| compound | space group | system | functional | remark | result |
|---|---|---|---|---|---|
| CuPt2W | P4/mmm | (100) in-plane biaxial strain of +1.5%, no out-of-plane cell relaxation | rev-vdW-DF2 | - | N(E) within ~0.2 eV of EF 0.483 states/eV per atom; mean Fermi velocity ⟨vF⟩ 5.316 10⁵ m/s; ΔE vs. the undeformed cell 10.24 meV atom⁻¹; mean biaxial stress (tension positive) 7.455 GPa |
| InSnSb2 | Cmmm | on the lattice of AuSnSb2 | PBEsol | - | N(E) within ~0.2 eV of EF 0.538 states/eV per atom |
| Zr3S4Te2 | P-3m1 | - | vdW-DF-cx | - | N(E) within ~0.2 eV of EF 0.256 states/eV per atom |
| Pt3Se4Te2 | P3m1 | [11-20] axis strained uniaxially by +1.6% | LDA | - | N(E) within ~0.2 eV of EF 0.343 states/eV per atom |
| Ag2CuCoBa4N2 | I4/mmm | - | LDA | - | N(E) within ~0.2 eV of EF 0.502 states/eV per atom |
| AlHf4B2Te | P-6m2 | in the Hf4AlC2Te lattice | TM | - | N(E) within ~0.2 eV of EF 0.528 states/eV per atom |
| Al3Si | Pm-3m | - | PBEsol+D3(BJ) | doubtful | N(E) within ~0.2 eV of EF 0.423 states/eV per atom; mean Fermi velocity ⟨vF⟩ 10.01 10⁵ m/s |
| W3MoN4 | Amm2 | - | LDA | - | N(E) within ~0.2 eV of EF 0.503 states/eV per atom |
| SrCaPt3Zn | R3m | at 20 GPa | AM05 | - | N(E) within ~0.2 eV of EF 0.247 states/eV per atom |
| PtRh2Zn | I4/mmm | - | LDA | doubtful: the average over energy may be far from the value at the Fermi level itself, and can even change the other way | N(E) within ~0.2 eV of EF 1.073 states/eV per atom |
| AlCo4Nb | F-43m | - | LDA | - | N(E) within ~0.2 eV of EF 1.169 states/eV per atom |
| Pb3SnGe4 | P3m1 | - | PBEsol | - | N(E) within ~0.2 eV of EF 0.276 states/eV per atom |
| ScPdAuSn | F-43m | - | PBEsol | - | N(E) within ~0.2 eV of EF 0.408 states/eV per atom; mean Fermi velocity ⟨vF⟩ 6.420 10⁵ m/s; second-order elastic constant C11 127.4 GPa; second-order elastic constant C12 128.8 GPa; second-order elastic constant C44 55.73 GPa; unscreened plasma energy averaged over polarisation directions 5.097 eV |
| Al5Ag | C2/m | - | r2SCAN | - | N(E) within ~0.2 eV of EF 0.353 states/eV per atom |
| SnPdAg | Cm | in the AgInSn lattice | HSE06 | - | N(E) within ~0.2 eV of EF 0.408 states/eV per atom; mean Fermi velocity ⟨vF⟩ 6.837 10⁵ m/s |
| tungsten diarsenide | C2/m | [010] axis strained uniaxially by +1% | OFR2 | - | N(E) within ~0.2 eV of EF 0.397 states/eV per atom; ΔE vs. the undeformed cell 0.984 meV atom⁻¹; axial stress under uniaxial loading (tensile positive) 1.827 GPa |